DFT results

crystal  case  functional  remark  result
amorphous SiO2 with 4.1 OH per nm²  reaction Hacac → acac* + H* (by O-H scission, opening one of the surface's Si-O bonds; Hacac = acetylacetone (enol)), 1.45 nm² cell  ωB97M-V//r²SCAN+rVV10  r2SCAN+rVV10 missed its lab check on barriers; one patch of a glass that a learned potential made; the slab has a lower form  barrier height measured from the adsorbed state 1.42 eV; saddle-point energy relative to the isolated reactants 0.27 eV
H-covered 4H-SiC(0001) with bilayer steps, apart from the reacting sites  reaction CH3* → CH2* + H* (decomposition of an adsorbed fragment; the group's H moves to a surface C atom that is two bonds from its site) at two neighbouring atoms of a step's edge (C-CH3 and bare C), periodic surface cell, 2.62 nm²  RPBE//r²SCAN+rVV10  r2SCAN+rVV10 missed its lab check on barriers  ΔE‡ 1.26 eV; E_a,rev 1.47 eV
β-Si3N4(0001) surface with 6.0 NH2/nm² and 6.0 NH/nm²  reaction N-H* + CoCp2 → N-Co(C5H5)* + CpH (first ligand exchange), periodic surface cell, 1.50 nm²  HSE06-D3(BJ)//r²SCAN+rVV10 with a ωB97M-V cluster correction  r2SCAN+rVV10 missed its lab check on barriers; a spin crossing wasn't calculated; its electronic state is in doubt  ΔE‡ (from the adsorbed state) 2.24 eV; energy of the transition state above the separated reactants 1.68 eV; reverse activation energy from the adsorbed products 0.43 eV; E_a,overall incl. desorption (largest energy increase from any state to a later one) 2.24 eV
clean Si0.5Ge0.5(001)-(2×1) at the in-plane lattice constant of Si (−2.0% strain)  reaction SiH3CH3(g) → SiH2CH3* + H* (dissociative adsorption) at the two atoms of one dimer (bare Ge and bare Ge), periodic surface cell, 2.36 nm²  r²SCAN+rVV10  this method missed its lab check on barriers; one random arrangement of the alloy  ΔE‡ (from the adsorbed state) 0.64 eV; energy of the transition state above the separated reactants 0.12 eV; E_a,rev 1.74 eV; E_a,overall (largest energy increase from any state to a later one) 0.64 eV